First-principles data

[PBEsol] LaHg2Bi in Fm-3m: density = 11.59 g/cm³, energy above competing phases = 66 meV/atom, states at Fermi level = 0.42 per eV per atom
[r2SCAN] VCoGe in F-43m: largest coupling of a longitudinal thickness vibration = 3.0 %, largest longitudinal piezoelectric strain coefficient = 9.3 pC/N, largest longitudinal piezoelectric stress coefficient = 1.92 C/m², largest transverse coefficient e31,f of a clamped film = 1.85 C/m², largest longitudinal piezoelectric voltage coefficient = 24.5 mV m/N, largest harvesting figure e31,f²/ε = 9.3 GPa